First-principles data

## Sc₄BiSbTe₂ (P2/m)
r²SCAN+rVV10 results
elastic constant (C46): 20.2 GPa

## SrBe₂As₂ (P3̄m1)
hybrid DFT (HSE06) results
calculated least direct gap: 1.70 eV
calculated band gap with spin-orbit coupling: 1.03 eV
calculated least direct gap with spin-orbit coupling: 1.59 eV

## K2Ag2ThTe4 (C2/m)
r²SCAN+rVV10 results
electron density of states mass: 0.72 m_e
effective density of conduction states at 300 K: 1.5e+19 per cm³
distance to the next conduction band: 0.98 eV
hole mass: 0.62 m_e
hole density of states mass: 1.1 m_e
effective density of valence states at 300 K: 3e+19 per cm³

## YTa₂N₄ (Cmcm)
DFT (r2SCAN) results
unscreened plasma energy of free electrons: 2.81 eV
least unscreened plasma energy over polarisations: 1.40 eV
lowest plasmon: 15.37 eV
sunlight absorbed by an opaque piece: 65 %
daylight through a 10 nm film: 53 %
width of hyperbolic range: 0.59 eV

## LaYGaSi (Amm2)
DFT (r2SCAN) results
reflectance (450 nm): 48 %
reflectance (550 nm): 45 %
reflectance (633 nm): 47 %
reflectance (650 nm): 47 %

## CaH₃SBr₃ (Cm)
hybrid DFT (HSE06) results
calculated band gap: 5.60 eV

## Sr₂ZnPN (P2₁/m)
r²SCAN shifted to the HSE06 gap results
refractive index at 589 nm (at 5° from c): 2.74
refractive index at 589 nm (nearly perpendicular to the bc plane): 3.05
refractive index at 589 nm (along b): 3.32

## HfTiCSb (P6̄m2)
DFT (r2SCAN) results
resistivity times mean free path along worst axis: 21.3 ×10⁻¹⁶ Ω m²

## Cs₄K₂BiAs (P6̄m2)
r²SCAN shifted to the HSE06 gap + SOC results
calculated onset above band gap: 0.35 eV
onset of direct absorption at 10 per μm: 1.39 eV
direct absorption at 589 nm: 22 per μm
efficiency of an ideal solar cell 0.5 μm thick by direct absorption: 6.2 %

## NaLiMgF4 (Imma)
DFT (r2SCAN) results
distance to the next valence band: 0.00 eV

## Eu(NO₃)(OH)₂ (P2₁)
r²SCAN+rVV10 results
mean Bader charge (Eu): 2.19 e
mean Bader charge (N): 0.91 e
mean Bader charge (H): 0.60 e
mean Bader charge (O): -0.86 e

## barium tellurite (BaTeO₃) (P2₁/c)
DFT (r2SCAN) results
formation energy: -2.09 eV per atom

## Sr₂Ag₂Al (C2/m)
DFT (r2SCAN) results
volume: 28.0 Å³ per atom

## RbBaPdF₆ (Imma)
DFT (r2SCAN) results
energy above hull: 45 meV/atom
cohesive energy: 4.11 eV/atom
density: 4.28 g/cm³

## TaMo₂Se₆ (C2/m)
r²SCAN+rVV10 results
states at Fermi level with spin-orbit coupling: 0.15 per eV per atom

## Rb₂YBiS₄ (P2/m)
r²SCAN+rVV10 results
gap slope with pressure: 25.9 meV/GPa
calculated gap slope with log volume: -1.20 eV
calculated least direct gap slope with log volume: -1.67 eV
hydrostatic bulk modulus: 46.6 GPa